Computed values

When polar orthorhombic (Pca21) Hf0.5Zr0.5O2 with Dy on 18.8% of the cation sites and compensating vacancies on 4.69% of the O sites (stress-free, one quasi-random Hf13Zr13Dy6O61 cell, single domain, axis 1 the long one and 3 along the polarization as counted from fluorite) is calculated with HSE06 (remark: not checked against measurements; the polar phase is strongly distorted; a more distorted form of the stress-free polar phase is lower), the second-order elastic constant C44 is 59 GPa, the second-order elastic constant C55 is 64 GPa and the second-order elastic constant C66 is 78 GPa.

We ran rev-vdW-DF2 on the reaction CC(O)CHC(C)O* → CC(O)CHCO* + C* on Mo(111) (remark: this method missed its lab check) and found that its activation energy from the adsorbed reactant is 0.93 eV.

When Pd_4 on fully CH<sub>3</sub>-terminated Si(111) (one CH<sub>3</sub> on each top Si atom) (lowest form found, unreacted with the surface) is calculated with r²SCAN+rVV10 (remark: this method missed its lab check; may include a change of the surface itself; an atom lies within the surface; includes the cost of raising sunken adatoms to the surface; a much lower form may have been missed; rests on an intact structure that is metastable against reacting with the surface), the cluster binding energy per atom vs. separated adatoms on the surface (positive = bound) is -1.34 eV and the energy cost of splitting off one atom as an isolated adatom is -0.69 eV.

We ran RPBE on r²SCAN+rVV10 geometries on single Sn adatom on free-standing pristine graphene (remark: the same calculation in r2SCAN+rVV10 missed its lab check) and found that its depth of the deepest binding site below the free-atom energy (positive if bound) is -0.03 eV and its ΔE<sub>TS</sub> for atom permeation, referenced to the gas-phase atom is 10.38 eV.

When an interstitial fluorine atom in Mg1 O1 (charge -1, no free-carrier scattering, 1e20 defects/cm³) is calculated with PBEsol (partly with r²SCAN force constants) + T-matrix and Boltzmann transport (remark: the same calculation in r2SCAN missed its lab check on dopants that give free carriers; the defect's scattering is probably a little low; may not be converged in the phonon mesh), the LTC at 300 K with a 20 nm boundary MFP is 15.3 W/mK, the LTC at 300 K with a 100 nm boundary MFP is 22.5 W/mK and the LTC at 300 K with a 1000 nm boundary MFP is 28.5 W/mK.

We ran PBEsol on rescaled r²SCAN geometries on the Mo-O pair (Mo on Cu's site and interstitial O) in Cu (space group Fm-3m) (108-site supercell, 1.90 Å apart, sharing 3 host neighbours, O beside 3 Cu) (remark: not checked against measurements) and found that its E<sub>bind</sub> (> 0 attractive, < 0 repulsive) is 0.466 eV.

When an O atom (neighbours Ga at 1.85 Å (which has 4 O), Ga at 1.87 Å (4 O), In at 2.25 Å (3 O); 2.93 Å from the defect) at an O vacancy holding one H (charge 0; as H on metal; the missing O was bonded to 2 In and 1 Zn; nearest metals In at 1.8 Å, In at 2.0 Å, In at 2.6 Å, Ga at 3.2 Å and Ga at 3.3 Å) in amorphous InGaZnO4 (cooled at 270 K/ps) is calculated with r2SCAN (remark: a learned potential made the glass; this form is never the stable one in HSE06), the s contribution to the local spin moment in the PAW sphere is 0.008 electrons and the p spin population ρ<sub>p</sub> inside the atom's PAW sphere is 0.056 electrons.

We ran TASK on r²SCAN geometries on Ge (Fd-3m) with Ga on 3.12% of the Ge sites (1.4×10²¹ cm⁻³) (periodic array of neutral dopants, at the undoped r2SCAN lattice, no spin-orbit coupling, conduction band edge taken at L) (remark: the same calculation in HSE06 missed its lab check) and found that its band-filling shift of the absorption edge for as many holes in the rigid bands of the dopant-free host is 0.974 eV, its optical hole mass with E<sub>F</sub> shifted rigidly in the undoped host bands to give the same hole count is 0.297 mₑ and its bare plasma frequency ω<sub>p</sub> of the pristine host under rigid-band p-type doping to the same carrier density is 2.52 eV.